| compound | functional | remark | result |
|---|---|---|---|
| 2D heterostructure W₀.₅Mo₀.₅S₂/HfSeS | HSE06 with r²SCAN's spin-orbit shift | - | calculated bandgap of HfSeS 1.411 eV; calculated bandgap of W0.5Mo0.5S2 2.051 eV |
| Pm-3m SrHg(111) on R3m InSe(0001) | r²SCAN+rVV10 | - | shortest nearest-neighbour distance across the interface 3.00 Å; interface dipole Δ -2.21 eV |
| film of Hf₂Pd on GaAs (001) | r2SCAN meta-GGA | - | specific interfacial energy 0.24 J/m^2 |
| trigonal Sb₂Te (0001)/cubic VTc (111) interface | r²SCAN+rVV10 | - | work of separation per unit area 3.09 J/m^2; shortest nearest-neighbour distance across the interface 2.68 Å; junction contact potential -0.02 eV |
| cubic BP (110) covered by cubic MgAl₂O₄ (110) | r²SCAN+rVV10 with HSE06 band edges | - | valence band discontinuity ΔE_v (positive if higher in MgAl₂O₄) -3.37 eV; conduction band discontinuity ΔE_c (positive if higher in MgAl₂O₄) 1.95 eV |
| film of WIr₃ on GaN (0001) | r2SCAN meta-GGA | - | specific interfacial energy 1.80 J/m^2 |
| tetragonal HfO₂ (001)/cubic Ni (100) interface | r²SCAN+rVV10 | this method missed its lab check | static ε_zz of the film (z along the normal) 16.2 |
| orthorhombic CaZrO₃ (010)/cubic Cu (100) interface | r²SCAN+rVV10 | it rests on a soft mode; an idealized interface; this method failed its lab check | ion-relaxed inverse interfacial capacitance C_i⁻¹ 0.8 m²/F; additional equivalent oxide thickness (EOT) including ionic relaxation 0.3 Å |